{"formula": "AgNbO3", "sg": "P4/mbm", "case": "-2% biaxial strain in the (001) plane", "xc": "DFT-PBEsol", "lattice constant a [Å]": 5.385, "lattice constant c [Å]": 3.989, "density [g/cm³]": 7.142, "mean distance to the nearest neighbour [Å]": 2.068, "shortest distance from O to its first shell of neighbours [Å]": 1.966, "longest distance from O to its first shell of neighbours [Å]": 1.995, "measured": "unstrained AgNbO3 (perovskite type): density = 6.782 g/cm³ (X-ray cell volume); unstrained AgNbO3 (tetragonal P4/mbm): a = 5.582, c = 3.959 Å (733 K)"}